crystal  space group  system  method  result
cubic MgRuRhSi  F-43m  germanium-on-silicon substitution, on 1 of 8 sublattice sites  rev-vdW-DF2  DOS within ~0.4 eV of E_F 0.379 states/eV per atom
monoclinic TiSn4Se10  C2/m  ultrathin sheet, 1 layer thick  HISS  calculated minimum direct energy gap 1.602 eV